First-principles data

| Formula | Functional | Remark | Closest Sc(ads)–Si(surf) contact [Å] | Shortest scandium-scandium bond from adsorbate to surface [Å] | Closest C(ads)–Sc(surf) contact [Å] | Closest H(ads)–Sc(surf) contact [Å] | Closest Cl(ads)–Sc(surf) contact [Å] | Longest Sc–C bond in the adsorbed species [Å] |
|---|---|---|---|---|---|---|---|---|
| ScCpCl adsorbed on Sc/Si-terminated ScSi(010) (axes c < a < b) | rev-vdW-DF2 | the program warned about an electronic state | 2.61 | 3.32 | 2.70 | 2.26 | 2.54 | 2.48 |